First-principles data

Task: estimate the WC result for WSiC2 (space group P3m1).
Answer: E_form 0.20 eV per atom